Ni2Cu (space group I4_1/amd, #141), (001)-oriented surface, d_slab = 15.7 Å by r2SCAN => mean NN distance 2.443 Å, slab thickness between the outermost nuclei 14.03 Å, minimum distance between any two atoms 2.394 Å
AmOCl (americium oxychloride) (space group P4/nmm, #129), (100)-oriented surface, d_slab = 9.9 Å by PBEsol => mean NN distance 2.475 Å, slab thickness between the outermost nuclei 7.948 Å, minimum distance between any two atoms 2.176 Å
WTi3O8 (space group Immm, #71), (010)-oriented surface, d_slab = 9.8 Å by r2SCAN => mean NN distance 1.892 Å, slab thickness between the outermost nuclei 9.090 Å, minimum distance between any two atoms 1.797 Å
ScPdAuZn (space group F-43m, #216), (110)-oriented surface, d_slab = 6.8 Å by r2SCAN => mean NN distance 2.704 Å, slab thickness between the outermost nuclei 4.645 Å, minimum distance between any two atoms 2.635 Å
RuIn3, (100) film, about 10 Å thick, with Tl for the outermost In by PBEsol => mean NN distance 2.657 Å, thickness t measured between outermost atomic centres 9.572 Å, first-neighbor distance from a substitutional site to the film's host atoms 2.782 Å
La2CoNiO6 (space group R-3, #148), (11-20)-oriented surface, d_slab = 10.9 Å by r2SCAN => mean NN distance 1.980 Å, slab thickness between the outermost nuclei 10.19 Å, minimum distance between any two atoms 1.789 Å
SrAl2 (space group P6/mmm), (11-20) surface, 6.9 Å film by PBEsol => mean NN distance 2.875 Å, slab thickness between the outermost nuclei 4.806 Å, minimum distance between any two atoms 2.613 Å
BaAgF6 (space group C2/m), (010) surface, 7.7 Å film by r2SCAN => mean NN distance 2.071 Å, slab thickness between the outermost nuclei 6.533 Å, minimum distance between any two atoms 1.908 Å
WSi2C3 (space group Imm2), (100) surface, 7.6 Å film by r2SCAN => mean NN distance 1.868 Å, slab thickness between the outermost nuclei 6.091 Å, minimum distance between any two atoms 1.788 Å
Ir3Pt (space group I4/mmm, #139), (100)-oriented surface, d_slab = 5.8 Å by r2SCAN => mean NN distance 2.660 Å, slab thickness between the outermost nuclei 3.795 Å, minimum distance between any two atoms 2.643 Å
La5IrGa2 (space group Pbam), (100) surface, 7.9 Å film by r2SCAN => mean NN distance 2.951 Å, slab thickness between the outermost nuclei 6.757 Å, minimum distance between any two atoms 2.712 Å
Co2PdNi2 (space group I4/mmm, #139), (101)-oriented surface, d_slab = 10.0 Å by PBEsol => mean NN distance 2.398 Å, slab thickness between the outermost nuclei 9.107 Å, minimum distance between any two atoms 2.306 Å
Sc6Te3SeS2 (space group C2/m), (010) surface, 5.8 Å film by r2SCAN => mean NN distance 2.669 Å, slab thickness between the outermost nuclei 4.441 Å, minimum distance between any two atoms 2.537 Å
ZrPtGe (space group Pnma, #62), (001)-oriented surface, d_slab = 7.7 Å by r2SCAN => mean NN distance 2.628 Å, slab thickness between the outermost nuclei 6.290 Å, minimum distance between any two atoms 2.512 Å
Fe3As (space group Pm-3m), (111) surface, 4.1 Å film by PBEsol => mean NN distance 2.431 Å, slab thickness between the outermost nuclei 2.416 Å, minimum distance between any two atoms 2.389 Å
α-PbO2 (space group Pbcn), (010) surface, 14.8 Å film by r2SCAN => mean NN distance 2.121 Å, slab thickness between the outermost nuclei 13.80 Å, minimum distance between any two atoms 2.086 Å